DFT results

fcc Rh symmetric tilt Σ5 (210)/[001] GB with In solute, Rh substitutional site, 1.1 Å off the boundary plane, 1 solute/0.81 nm²
functional: DFT (r2SCAN)
remark: this method missed its lab check
dopant or impurity segregation energy, bulk Rh substitutional site as zero (negative if trapped): -0.25 eV

Pd at the Rh/β-Si3N4 coincidence phase boundary, (111) plane of Rh against (0001) plane of β-Si3N4, substitutional solute on the Rh sublattice at 1.2 Å from the interfacial plane, 1.56 nm² per solute, 25:3 supercell matching, rotation 30°, in-plane strain in Si3N4 of 2% and 2%
functional: DFT (r2SCAN)
remark: not checked against measurements; an idealized interface, with no sites tried inside the Si3N4
dopant or impurity segregation energy, bulk Rh substitutional site as zero (negative if trapped): -0.17 eV